First-principles data

amorphous form of InGaZnO₄, Ga atom (bonded to 4 O at 1.81 to 1.85 Å), defect-free, melt-quenched sample 6; HSE06 on r2SCAN geometries (remark: such values missed their lab check; a learned potential made the glass); quadrupole coupling C_Q of ⁷¹Ga: 8.5 MHz